Simulation summary

Task: estimate the r2SCAN result for an O atom (bonded to 1 Ga and 2 Zn; 2.80 Å from the defect) at interstitial H (charge -1; as H on metal; nearest metals Zn at 1.7 Å, Zn at 1.8 Å, Zn at 1.9 Å, Zn at 2.4 Å and Ga at 3.1 Å) in amorphous InGaZnO_x (In/Ga/Zn molar ratio 1/3/6) (remark: not checked against measurements; a learned potential made the glass; usually not the lowest form at this charge; includes a lasting rearrangement of the glass; without the cell's charged background, about 0.2 eV higher per unit of positive charge; with the core hole its sign may differ).
Answer: initial-state chemical shift of the O 1s binding energy from its mean in the defect-free film 0.20 eV and ΔEB(O 1s, initial state) with respect to the same site in the defect-free cell 0.05 eV

Task: estimate the PBEsol result for the Cl interstitial in 4H-SiC (space group P6₃mc, No. 186) (4H polytype, charge +1).
Answer: 2nd to 3rd shortest Cl–Si interatomic distance 2.42 Å and radial force constant kr between Cl and each of the 2nd to 3rd closest neighbouring Si atoms 4.8 eV/Å²

Q: What does ωB97M-V//ωB97X-D3(BJ) give for the Mn(SiH₃)(CO)₃ + CO dissociation channel of the isolated Mn(SiH₃)(CO)₄ molecule (remark: not checked against measurements; the double hybrid and the other functionals disagree; a ground state's spin is unsure)?
A: The ΔE_diss(0 K) is 1.40 eV.

Task: estimate the r²SCAN+rVV10//rev-vdW-DF2 result for the reaction H2* + Cl* → HCl* + H* on Al-terminated γ-TiAl(110) precovered with 11.0 Cl per nm² (1.37 nm² cell) (remark: the same calculation in rev-vdW-DF2 missed its lab check on clean surfaces' barriers; the surface itself rearranges; the layer rearranges into a lower form than its reference; the layer has a lower arrangement that the search missed; the barrier may be too high, as the path starts above the reactants' lowest state; may include a further rebuilding of the surface; the layer is metastable; the slab's lower magnetic state isn't used).
Answer: activation barrier with respect to the separately adsorbed reactants 3.01 eV

Task: estimate the RPBE//r²SCAN+rVV10 result for the reaction Ca* + 2 F* + PMe3(g) → Ca vacancy + CaF2(PMe3)(g) at a top Ca atom (originally bonded to 7 F) on CaF₂ surface with (111) orientation (1.52 nm² cell) (remark: not checked against measurements).
Answer: net reaction energy per atom removed 4.12 eV

Task: estimate the rev-vdW-DF2 result for O-precovered Ru(101̄5) (13.3 O per nm²) with adsorbed CH₃C(CH)CHC(CH₂)CH₃ (1.35 nm² cell) (remark: the layer rearranges into a higher form than its reference, and a lower one may exist; the search may have missed a lower arrangement of the layer).
Answer: total net Bader charge summed over the adsorbate atoms 0.00 e, adsorption-induced work function shift Δφ -1.34 eV and highest harmonic vibrational frequency of the adsorbate 3051 1/cm

Q: What does RPBE on PBEsol geometries give for yttrium replacing niobium at the pure edge (1/2)⟨111⟩ dislocation in Nb (space group Im3̄m, No. 229) (Burgers vector 1/2⟨111⟩, line along ⟨112⟩, glide plane (110), one defect per 8.0 Å of line) (remark: the same calculation in r2SCAN missed its lab check in other metals)?
A: The defect–dislocation interaction energy, with attraction counted as positive is 1.13 eV.

Q: What does r2SCAN give for ruthenium at the [11̄0] tilt Σ3 (111) symmetric coincidence-site-lattice grain boundary in BCC W (substituting for W 2.0 Å from the boundary plane, one solute atom per 0.70 nm²) (remark: this method missed its lab check)?
A: The E_seg relative to a substitutional site in bulk W (negative if bound) is -0.86 eV.

Task: estimate the harmonic transition-state theory on rev-vdW-DF2 result for Al(CH₃)₃Cl* + TiCl₃* -> Al(CH₃)₂Cl* + Ti(CH₃)Cl₃* on Al-terminated Al₃Ti (110) (remark: this method missed its lab check on barriers; the path's real top is probably higher; only an estimate, as no saddle converged).
Answer: log10(kf/s⁻¹) at 200 °C, per site at unit coverages 12.6, log10(kf/s⁻¹) at 300 °C, per site at unit coverages 12.6 and log10(kf/s⁻¹) at 400 °C, per site at unit coverages 12.5

Task: estimate the r²SCAN+rVV10//rev-vdW-DF2 result for the reaction Rh(EtCp)(CO)2* → Rh(cyclo[C(CHCH3)CHCHCHCH])(CO)2* + H* on Rh(111) precovered with 5.7 NH per nm² (1.57 nm² cell) (remark: the same calculation in rev-vdW-DF2 missed its lab check on clean surfaces' barriers; the slab's lower magnetic state isn't used).
Answer: activation barrier relative to the adsorbed reactant 0.74 eV, transition-state energy relative to the gas-phase reactant -2.26 eV and change in transition-state energy from the clean surface, with both energies relative to the gas 1.13 eV

Task: estimate the harmonic transition-state theory on optB88-vdW//rev-vdW-DF2 result for bond cleavage in O₃* to yield O₂* and O* on Ir(111) with an acetylacetonate adlayer of 1.9 ligands nm⁻² (1.61 nm² cell, acac: acetylacetonate) (remark: the same calculation in rev-vdW-DF2 missed its lab check on clean surfaces' barriers; an adsorbed state may be short-lived; no saddle was found on the path).
Answer: log10 of the reverse rate coefficient in s⁻¹ per surface site at 300 °C, for unit coverages of the reacting species -5.9

Q: What does r²SCAN (VASP) give for Sc substituting for B at the (111) coherent twin boundary in BAs (space group F4̄3m, No. 216) (a rotation twin, charge 0) (remark: not checked against measurements; a lower structure may be missing)?
A: The segregation energy at the site closest to the fault plane (negative = bound) is 0.062 eV, the ΔE_seg (most favorable site near the fault, negative = segregation favored) is -0.146 eV and the change in the fault energy per 1% of sites (of the B sites, estimated for a dilute random solution) is 3.1 mJ/m².

Q: What does r²SCAN+rVV10 give for the reaction Si-N + HBr → Si-Br + H-N of one molecule with one Si-N bond in Si₄O₅N₂ in non-crystalline form (at one 1.75 Å bond picked for a low transition state, with the attacked Si bonded to 2 O and 2 N, and the leaving N to 3 Si at angles of 115° and 129° to the bond, at the transition state) (remark: a learned potential made the glass; the attacked bond doesn't fully break)?
A: The wavenumber of the imaginary mode with the remaining glass immobilised is 511 1/cm, the Si–N distance for the scissile bond (attacked to departing atom) is 1.82 Å, the Si–Br distance (attacked atom to the molecule's Br) is 3.29 Å, the distance d(Br–H) between the molecule's Br and the H being transferred is 1.72 Å and the d(N_leaving–H_transferred) is 1.30 Å.

Q: What does LAK on r²SCAN geometries give for AlP (F-43m) with C on 6.25% of the Al sites (1.5×10²¹ cm⁻³) (periodic array of neutral dopants, at the undoped r2SCAN lattice, no spin-orbit coupling) (remark: not checked against measurements)?
A: The calculated majority-spin in-gap impurity band centroid above the valence band edge is 1.80 eV, the calculated lower edge of the majority-spin in-gap impurity band relative to the VBM is 1.56 eV, the calculated height of the majority-spin in-gap dopant band top above the VB edge is 1.89 eV, the filling fraction of the dopant-induced majority-spin band in the gap is 97 %, the proportion of the impurity-induced majority-spin gap states residing on carbon is 23 % and the fraction of the majority-spin in-gap impurity band localized on the nearest neighbors of C is 43 %.

Q: What does transition-state theory on r²SCAN+rVV10 give for the reaction Zr-O-H* + Ti(OMe)4 → Zr-O-Ti(OMe)3* + MeOH (next cycle's ligand exchange; following O-H* + ZrCl4 → O-ZrCl3* + HCl and then O-ZrCl3* + H2O → O-ZrCl2(OH)* + HCl and then O-ZrCl2(OH)* + H2O → O-ZrCl(OH)2* + HCl and then O-ZrCl(OH)2* + H2O → O-Zr(OH)3* + HCl; the grafted Zr is bonded to one O and one OH of the surface) on α-cristobalite SiO2(101) with 4.9 single silanols per nm² (1.63 nm² cell) (remark: this method missed its lab check on barriers; the products lie above the transition state)?
A: The log10 k for the surface reaction of the adsorbed reactant (k in s⁻¹, 100 °C) is 3.0, the log10 k for the surface reaction of the adsorbed reactant (k in s⁻¹, 200 °C) is 5.2, the log10 k for the surface reaction of the adsorbed reactant (k in s⁻¹, 300 °C) is 6.6 and the log10 k for the surface reaction of the adsorbed reactant (k in s⁻¹, 400 °C) is 7.6.

Task: estimate the rev-vdW-DF2 result for an ordered monolayer of the amine C4H11N (R-NH2 → RNH2*, R = butyl) on clean rutile SnO₂(110) slab (remark: not checked against measurements; sensitive to the slab's thickness; a small difference, which magnifies errors; at one density or more, not every molecule is bonded to the surface).
Answer: grafting energy per additional molecule between grafting densities of 3.11 and 4.66 nm⁻² (negative = favourable) -0.6 eV

Task: estimate the rev-vdW-DF2 result for an ordered monolayer of the alkyne C14H26 (Si-H* + R-C≡CH → Si-CH=CHR*, R = dodecyl) on Si(110) with every atop Si site capped by one H atom (4.79 molecules per nm², 2 per cell) (remark: not checked against measurements).
Answer: average reaction energy per adsorbate (uncoated surface and gas as reference, negative = favourable) -2.92 eV and energy change per unit area on reaction of the gas with the uncoated surface (negative if energy is released) -14.0 eV/nm²

Task: estimate the DD-r²SCAN + one-dimensional multiphonon theory with HSE06 coupling result for a substitutional Tc impurity at the Al site in α-Al₂O₃ (net spin 1 μB at charge -1 and 0 μB at charge -2) (remark: a lower electronic state was found; such values missed their lab check badly, and real capture can be far faster).
Answer: direct nonradiative multiphonon electron capture cross section at T = 300 K, initial charge state -1 1.6e-19 cm²

Q: What does r²SCAN+rVV10 give for a neutral Zn atom on Ga's site in H-terminated GaN(0001̄) (H on three top atoms in four, 1.05 nm² cell) (remark: the polar slab has an unscreened field)?
A: The ⟨d(Zn–host)⟩ for Zn in atomic layer 2 is 1.99 Å, the average Zn–host bond length in the fourth layer is 2.01 Å and the average bond length between a Zn atom in the sixth atomic layer and its host neighbors is 2.01 Å.

Q: What does r2SCAN give for O at the Σ5 (210)[001] symmetric tilt grain boundary in fcc Ag (one solute atom per 0.75 nm²) (remark: only its sign was checked against measurements)?
A: The ΔW_sep per solute atom (Rice-Wang), solute at the most stable site of either fracture surface, negative for embrittlement is -0.42 eV and the areal change in separation energy caused by the solute, for the most favorable site on either fracture surface is -0.09 J m-2.

Q: What does r2SCAN give for a substitutional B impurity at the Al site in ordered Ga₀.₈₇₅Al₀.₁₂₅As (space group F4̄3m, No. 216) (an ordered alloy)?
A: The boron Bader net charge at a total defect charge of 0 is 0.25 e.

Task: estimate the r²SCAN with semicore states result for an In atom (bonded to 5 O at 2.08 to 2.24 Å) in In-Ga-O in the amorphous phase (In:Ga at. ratio 1:1) (defect-free, quenched sample 7) (remark: such values missed their lab check, which had only other elements; a learned potential made the glass; the sign means little, as η is near 1).
Answer: ¹¹⁵In nuclear quadrupole coupling constant (C_Q) 263 MHz

Task: estimate the ωB97X-D3(BJ) result for the gas-phase oxidative addition Rh(MeCp) + CH4 → RhH(MeCp)(CH3).
Answer: entropy change of the reaction at 298 K and 1 bar -148.4 J/(mol K) and change in zero-point energy on reaction 1.4 kJ mol⁻¹

Task: estimate the ωB97M-V/SMD//B3LYP-D4 result for the cleavage of the Si-H bond of SiH(GeH₃)₂-H (a cluster model of SiGe) by OH⁻ with N(CH₃)₄⁺ in aqueous solution (3 further explicit waters, etchant at 1 mol/L, its parts already together, associative path) (remark: this method missed its lab check; no saddle was found, so a constrained structure stands in for it).
Answer: second-step (Si–H bond scission) transition-state electronic energy relative to the reactants at infinite separation 12.6 kJ mol⁻¹